Calculated properties

* gas-phase reaction GeCl3(NHtBu) → GeCl3 + NHtBu: a collision-limit estimate on r²SCAN-D4//PBE0-D3(BJ) (remark: not checked against measurements) log10 of an upper bound on the high-pressure rate constant in s⁻¹ (200 °C) -12.9, log10 of an upper bound on the high-pressure rate constant in s⁻¹ (300 °C) -7.2, log10 of an upper bound on the high-pressure rate constant in s⁻¹ (400 °C) -3.1
* amorphous ternary oxide containing indium and zinc in a mole ratio of 1 to 1, Zn atom (bonded to 4 O; 3.64 Å from the defect) at an O vacancy (charge 0; the missing O was bonded to 2 In and 1 Zn; nearest metals Zn at 1.7 Å, In at 1.7 Å, In at 2.1 Å, In at 3.2 Å and In at 3.4 Å): r2SCAN (remark: not checked against measurements; a learned potential made the glass; with the core hole its sign may differ) initial-state Zn 1s binding-energy shift (relative to its element's mean in the defect-free film) 0.14 eV, initial-state Zn 1s binding-energy shift (relative to the same atom without the defect) 0.19 eV